DFT results

OFR2 run on monoclinic CsCr5S8 in C2/m, at 0.5 GPa finished: largest local spin magnetic moment μ_spin = 2.987 Bohr magnetons